DFT results

| compound | space group | system | theory | remark | result |
|---|---|---|---|---|---|
| gaseous TiF2(NMe2)⁻ | - | triplet, anion of: (dimethylamido)difluorotitanium | ωB97X-D3(BJ) | a ground state's spin is unsure | zero-point energy 2.264 eV |
| amorphous InGaZnO4 cooled from the melt at 270 K/ps | - | O atom (bonded to 2 In and 1 Zn; to 2 In and 2 Zn without the defect; 3.19 Å from the defect) at interstitial H (charge -1; as H on metal; nearest metals Zn at 1.6 Å, In at 1.8 Å, Zn at 3.0 Å, Ga at 3.2 Å and In at 3.3 Å) | HSE06 on r2SCAN geometries | such values missed their lab check; a learned potential made the glass; usually not the lowest form at this charge; includes a lasting rearrangement of the glass | quadrupole coupling C_Q of ¹⁷O 4.42 MHz |
| hexagonal BN | P63/mmc, #194 | layered hexagonal structure, in tension along [0001], other stresses relaxed | r2SCAN+rVV10 | on a k-mesh that may miss the band edges | theoretical band gap (at 12.5% tensile strain) 4.87 eV; theoretical band gap (at 15% tensile strain) 4.77 eV; theoretical band gap (at 17.5% tensile strain) 4.69 eV; theoretical band gap (at 20% tensile strain) 4.61 eV |
| a-HfO2 with 6.7 F/nm² | - | reaction Hf* + F* + CH3OH(g) → Hf(OCH3)* + HF(g) at a top Hf atom (originally bonded to 5 F and 1 O), 1.19 nm² cell | RPBE//r2SCAN+rVV10 | not checked against measurements; one patch of a glass that a learned potential made; the surface is metastable, as it has a lower form | reaction energy of the ligand's uptake 0.31 eV |
| bare Al(111) | - | F atom (in F5W; bonded to W, and to Al of the surface; one of 2 alike) of reacted WF6 (split into F5W (on Al) and F (on Al)), coverage 0.91 per nm² | r2SCAN ΔSCF on r2SCAN+rVV10 geometries | not checked against measurements; other products may be lower | core-level F 1s binding-energy shift (relative to F bonded to W in gaseous WF6, after adding the adsorbate-free surface's work function) -4.57 eV; initial-state part of the F 1s shift (relative to F bonded to W in gaseous WF6, after adding the adsorbate-free surface's work function) -2.16 eV; final-state (screening) part of the F 1s shift (relative to F bonded to W in gaseous WF6, after adding the adsorbate-free surface's work function) -2.41 eV |
| gas-phase reaction CI → C + I | - | - | PBE0-D3(BJ) | - | bond dissociation enthalpy at 298 K 282.2 kJ/mol; reaction entropy at 298 K and 1 bar 100 J/(mol K) |
| clean monoclinic WO3(001) surface | - | etch step COF2(g) → COF (on 1 O) + F (on 1 W) (COF2 breaking its C-F bond), 1.08 nm² cell | RPBE//r2SCAN+rVV10 | not checked against measurements | adsorption energy before reaction (negative if bound) 0.15 eV; reaction energy (from the separated reactants to the product) 1.24 eV |
| SrVO3(001)/Pca2_1-Hf0.5Zr0.5O2(001)/SrVO3(001) heterostructure in short circuit with SrO electrode termination at both interfaces | - | 8 cation planes thick, ordered alloy, cubic perovskite SrVO3 strained to fit the film, abrupt single-domain model, polarization counted from cubic fluorite, at the interface that the polarization points away from | r2SCAN+rVV10 | not checked against measurements; the electrode is strained by up to 6.8% | distance from the film's outermost cations to the electrode's first plane 3.18 Å; buckling of the electrode's first plane 0.30 Å; Bader charge of the nearer half of the electrode 2.49 e/nm²; mean Bader charge of the film's outermost O -1.33 e; greatest height of the film's O beyond its outermost cations 1.23 Å |
| 3C-SiC | F-43m, #216 | Cu atom occupying a Si lattice site (Cu_Si), with the pure elements as reservoirs | HSE06 | not checked against measurements | formation energy with Fermi level in mid gap 5.73 eV; most stable charge with Fermi level in mid gap 0.00 e; formation energy with Fermi level at valence band top (charge +1) 5.54 eV; formation energy with Fermi level at valence band top (charge 0) 5.73 eV; formation energy with Fermi level at valence band top (charge -1) 7.11 eV; formation energy with Fermi level at valence band top (charge -2) 9.05 eV |
| bare W(110) | - | reaction OctSH → C8H17S* + H* (by S-H scission; OctSH = 1-octanethiol), 1.48 nm² cell | optB88-vdW//r2SCAN+rVV10 | r2SCAN+rVV10 missed its lab check on barriers; crowded by its periodic images | activation barrier (from the adsorbed state) 0.26 eV; transition-state energy (relative to the separated reactants) -2.04 eV |
| diamond cubic Si | - | Au at an interstitial site (Au_i), net spin 1 μB at charge 0 and 0 μB at charge -1, in a metastable form at charge -1 | r2SCAN | one charge is never the lowest (negative U); one charge would lose its carrier to a band; such energies were too low in their lab check | vertical emission energy if radiative (hole capture at charge -1) 0.77 eV |
| gas-phase reaction e + CH2ClCH2Cl → CH2ClCH2 + Cl⁺ + 2e | - | parent molecule: 1,2-dichloroethane | B2GP-PLYP-D3(BJ)//ωB97X-D3(BJ) | this method's mean absolute error is over its lab check's limit | thermochemical threshold energy at 0 K 16.34 eV |